Computed values

CrPd5P in No. 123 by PBEsol+SOC → density of states within about 0.4 eV of the Fermi level 0.698 states/eV per atom, largest spin moment on one atom 3.189 μB, largest orbital moment on one atom, in size 0.020 μB
MnRhCl6 in No. 5, ultrathin sheet, 1 layer by rev-vdW-DF2 → ionization energy 6.43 eV
Ti4CuGa5 (110) in No. 83, 13.1 Å film by PBEsol → surface energy 2.20 J/m²
Y2ScGa6 in P-31m, neutral Sc vacancy, 54-atom cell by HSE12 → density of states within about 0.4 eV of the Fermi level 0.301 states/eV per atom
V8Ga4B3C in R3m by LDA (remark: doubtful: it includes the strain energy of another functional's geometry) → formation energy -0.41 eV per atom
Ta2Nb7 in No. 12 by HSE06 → density of states within about 0.4 eV of the Fermi level 1.135 states/eV per atom
MnCoP6 in C2/m, neutral P interstitial, 32-atom cell, from the pure elements by MACE-MPA-0 (machine-learned potential) → formation energy 0.41 eV
PbCd3S3Se in Cm, neutral Se vacancy (site 2 of 2), 32-atom cell by TPSSh → calculated widest gap near the Fermi level 1.376 eV, calculated gap between filled and empty levels 1.376 eV